compound & space group & system & functional & remark & ²⁹Si Fermi contact term [MHz] & ²⁹Si dipolar hyperfine coupling T (A∥ = a$_{iso}$ + 2T) [MHz] \\
\hline
diamond cubic Si & Fd-3m & Au on Si's site next to interstitial H, charge +1, spin 1/2, about C1 symmetry, nucleus: Si with 4 Si at 2.35 to 2.36 Å, 3.8 Å from the atom with the most spin & PBEsol on HSE06 geometries & the isotropic part lacks core polarization & -15.7 & -4.24 \\